DFT results

We ran r2SCAN on r2SCAN+rVV10 geometries on a Ru atom (bonded to 4 O, and to As of the surface) of intact adsorbed RuO4 on clean GaAs(110) slab (0.74 nm⁻² coverage) (remark: partly dissociated, with a bond stretched by over 18%; a bond of the surface opens; less sure, as electrons probably drifted into a level that the hole pulls down) and found that its atoms-in-molecules (AIM) charge on Ru with the core vacancy present and its charge counted is 1.23 e and its number of electrons gained by the adsorbate on core-hole formation from Bader analysis, which overestimates the charge transfer is 0.92.
We ran r2SCAN on Ru hopping between interstitial positions in TiSi<sub>2</sub> in Cmcm (setting with a shortest and b longest) and found that its net atomic charge of Ru from Bader analysis, lowest-energy state is -2.79 e, its magnetic moment of Ru in the lowest-energy state is 0 μB, its relaxation volume in the lowest-energy state is 25.2 Å³, its d<sub>min</sub>(Ru-Si) in the lowest-energy configuration is 2.20 angstrom and its d<sub>min</sub>(Ru-Ti) in the lowest-energy configuration is 2.79 angstrom.